Calculated properties

Al substituting for Mg in MgZn7Se8 (F-43m) (at the allowed chemical potentials that minimize its formation energy) was studied in r²SCAN with HSE06 band edges, where its formation energy with Fermi level at valence band top (charge +1) equals -1.80 eV and its formation energy with Fermi level at valence band top (charge 0) equals 0.66 eV.
A La interstitial in LaAlO3 (lanthanum aluminate) (Cmcm) (at the allowed chemical potentials that minimize its formation energy) was studied in r²SCAN with HSE06 band edges (remark: further charges may be stable), where its formation energy with Fermi level at valence band top (charge +3) equals -10.45 eV and its formation energy with Fermi level at valence band top (charge +2) equals -5.43 eV.
Within r²SCAN with HSE06 band edges, Co substituting for Ga in hexagonal gallium nitride (at the allowed chemical potentials that minimize its formation energy) is found to have a formation energy with Fermi level at valence band top (charge +2) of 1.44 eV, a formation energy with Fermi level at valence band top (charge +1) of 1.82 eV, a formation energy with Fermi level at valence band top (charge 0) of 2.51 eV and a formation energy with Fermi level at valence band top (charge -1) of 4.31 eV.
Within r²SCAN with HSE06 band edges, Sb substituting for Sn in Sr2Sn (Pnma) (at the allowed chemical potentials that minimize its formation energy) is found to have a formation energy with Fermi level at valence band top (charge +1) of -0.38 eV and a formation energy with Fermi level at valence band top (charge 0) of 0.20 eV.
Within r²SCAN with HSE06 band edges, Ni substituting for In in In2TiO5 (indium titanate) (Pnma) (Wyckoff 4c, x = 0.17, y = 0.25, z = 0.74, in the chemical potential limit that most favors the defect) is found to have a formation energy with Fermi level at valence band top (charge +1) of -0.08 eV, a formation energy with Fermi level at valence band top (charge 0) of 1.33 eV, a formation energy with Fermi level at valence band top (charge -1) of 3.08 eV and a formation energy with Fermi level at valence band top (charge -2) of 7.58 eV.
Within r²SCAN with HSE06 band edges, C substituting for O in orthorhombic zirconium tungsten phosphate (8d site (0.07, 0.35, 0.87), growth conditions most favorable to the defect) is found to have a formation energy with Fermi level at valence band top (charge +4) of -3.26 eV, a formation energy with Fermi level at valence band top (charge +3) of -1.66 eV, a formation energy with Fermi level at valence band top (charge +1) of 2.95 eV, a formation energy with Fermi level at valence band top (charge 0) of 5.74 eV, a formation energy with Fermi level at valence band top (charge -1) of 9.01 eV and a formation energy with Fermi level at valence band top (charge -2) of 12.98 eV.
A P vacancy defect in RhSbP (P2_1/c) (at the allowed chemical potentials that minimize its formation energy) was studied in r²SCAN with HSE06 band edges, where its formation energy with Fermi level at valence band top (charge 0) equals 2.16 eV and its formation energy with Fermi level at valence band top (charge -1) equals 2.17 eV.
Within r²SCAN with HSE06 band edges, Si substituting for Ga in CuCdGaS3 (Cm) (at the allowed chemical potentials that minimize its formation energy) is found to have a formation energy with Fermi level at valence band top (charge +1) of -0.15 eV, a formation energy with Fermi level at valence band top (charge 0) of 1.24 eV and a formation energy with Fermi level at valence band top (charge -1) of 3.36 eV.
Within r²SCAN with HSE06 band edges, Sr on Ag's site in AgSbF6 (Ia-3) (in the growth that favours it most) is found to have a formation energy with Fermi level at valence band top (charge +1) of -2.41 eV and a formation energy with Fermi level at valence band top (charge -1) of 4.03 eV.
Be on Ge's site in Ag2BeGeSe4 (I-4) (in the growth that favours it most) was studied in r²SCAN with HSE06 band edges (remark: further charges may be stable), where its formation energy with Fermi level at valence band top (charge +2) equals 2.39 eV, its formation energy with Fermi level at valence band top (charge +1) equals 1.93 eV, its formation energy with Fermi level at valence band top (charge 0) equals 1.80 eV and its formation energy with Fermi level at valence band top (charge -2) equals 2.65 eV.
Within r²SCAN with HSE06 band edges, Mg on Na's site in Na2Ca3B5O8(SO4)2(OH)2Cl (C2/c) (in the growth that favours it most) is found to have a formation energy with Fermi level at valence band top (charge +1) of -2.00 eV, a formation energy with Fermi level at valence band top (charge 0) of 4.42 eV and a formation energy with Fermi level at valence band top (charge -1) of 11.19 eV.
Within r²SCAN+rVV10 with HSE06 band edges, S substituting for Se in GaSe (gallium selenide) (C2/m) (4i site at (0.34, 0, 0.32), under the growth conditions most favorable for the defect) is found to have a formation energy with Fermi level at valence band top (charge 0) of 0.09 eV, a formation energy with Fermi level at valence band top (charge -1) of 2.88 eV and a formation energy with Fermi level at valence band top (charge -2) of 4.90 eV.